Computed values

- monoclinic MoNiP<sub>6</sub> (010) surface [C2/m]: DFT (r2SCAN) (remark: perhaps lowered by a distortion) surface energy σ 0.8 J/m²
- tetragonal FO<sub>4</sub>PSn [P4/n]: DFT (r2SCAN) bulk modulus B 86 GPa
- monoclinic Li<sub>10</sub>Mg<sub>2</sub>O<sub>7</sub> (11-1) surface [C2/m]: RPBE (remark: relaxed again to a volume 8% larger than its try's) ΔE_H (RPBE) 0.56 eV
- hexagonal MgSeSiSr<sub>4</sub>Te<sub>2</sub> [P6<sub>3</sub>/mmc]: G0W0 with spin-orbit coupling calculated E<sub>g</sub> 1.4 eV
- rhombohedral H<sub>12</sub>HgMg<sub>6</sub> [R-3]: DFT (r2SCAN) mass density 2.61 g/cc, decomposition energy (negative if stable) 72 meV atom⁻¹, cohesive energy (E<sub>coh</sub>) 2.22 eV/atom
- K3SbSe3S [R3c]: r2SCAN+rVV10 shear elastic modulus 7 GPa, E-modulus 19 GPa
- Mg9Zn10SnTe20 [I-4]: DFT (r2SCAN) atomic volume 32 Å3/atom
- tetragonal Al<sub>9</sub>InMg<sub>5</sub>Te<sub>20</sub> [I-4]: r2SCAN+rVV10 mass density 4.44 g/cc, decomposition energy (negative if stable) 9 meV atom⁻¹, cohesive energy (E<sub>coh</sub>) 3.40 eV/atom
- tetragonal GaInMn<sub>2</sub>Ni<sub>4</sub> [P4/mmm]: DFT (r2SCAN) ΔE<sub>f</sub> -0.3 eV/atom
- rhombohedral Ca<sub>3</sub>La<sub>2</sub>Ni<sub>7</sub> [R3m]: r2SCAN+rVV10 (remark: the magnetic order is undecided) total magnetic moment per atom 0.1 μB/atom
- tetragonal Al<sub>4</sub>O<sub>12</sub>Si<sub>3</sub> [I-42d]: DFT (r2SCAN) total magnetic moment per atom 0.0 μB/atom
- Li5Ag15Po3 [P-3]: DFT (r2SCAN) mass density 7.79 g/cc, decomposition energy (negative if stable) 27 meV atom⁻¹, cohesive energy (E<sub>coh</sub>) 2.80 eV/atom, total density of states (TDOS) at E<sub>F</sub> 0.17 per eV per atom